First-principles data

We ran HSE on a substitutional Ni impurity (Ni_C) in cubic diamond (carbon) (charge 0, spin 1, about C3v symmetry, nucleus: C with 4 C at 1.52 to 1.55 Å, 3.91 Å from the atom with the most spin, mean of 6 alike) and found that its ¹³C hyperfine A-tensor eigenvalue closest to zero is 10.5 MHz, its middle principal component of the carbon-13 HFC tensor (ordered by magnitude) is 10.6 MHz, its ¹³C hyperfine principal value A_zz (largest in magnitude) is 15.8 MHz and its core-polarization contribution to the ¹³C isotropic hyperfine coupling constant is -1.50 MHz.
We ran HSE on a complex of the H interstitial and vanadium substituting for Si in 4H-silicon carbide (P6₃mc, hexagonal) (4H polytype, charge +1, spin 1/2, on the quasi-cubic site of Si, about C1 symmetry, nucleus: C with 3 Si at 1.87 to 1.91 Å and 1 V at 1.89 Å, 1.89 Å from the atom with the most spin) and found that its ¹³C hyperfine A-tensor eigenvalue closest to zero is -14.8 MHz, its middle principal component of the carbon-13 HFC tensor (ordered by magnitude) is -15.8 MHz, its ¹³C hyperfine principal value A_zz (largest in magnitude) is -20.9 MHz and its core-polarization contribution to the ¹³C isotropic hyperfine coupling constant is 6.10 MHz.
We ran HSE on C on O's site next to N on O's site in monoclinic ZrO2 (P21/c) (charge 0, spin 1/2, on the O site with 4 Zr at a mean 2.21 Å and the O site with 3 Zr at a mean 2.09 Å, about C1 symmetry, nucleus: C with 1 N at 1.41 Å and 4 Zr at 2.13 to 2.46 Å, part of the defect, 1.41 Å from the atom with the most spin) (remark: this charge is never the stable one) and found that its ¹³C hyperfine A-tensor eigenvalue closest to zero is -25.1 MHz, its middle principal component of the carbon-13 HFC tensor (ordered by magnitude) is -25.6 MHz, its ¹³C hyperfine principal value A_zz (largest in magnitude) is 65.7 MHz and its core-polarization contribution to the ¹³C isotropic hyperfine coupling constant is -33.9 MHz.
We ran HSE on Al on B's site next to C on B's site in h-BN (P63/mmc) (at the measured lattice, charge 0, spin 1/2, about C1 symmetry, nucleus: C with 3 N at 1.37 to 1.43 Å, part of the defect and with the most spin) and found that its ¹³C hyperfine A-tensor eigenvalue closest to zero is 65.0 MHz, its middle principal component of the carbon-13 HFC tensor (ordered by magnitude) is 65.2 MHz, its ¹³C hyperfine principal value A_zz (largest in magnitude) is 258 MHz and its core-polarization contribution to the ¹³C isotropic hyperfine coupling constant is -77.3 MHz.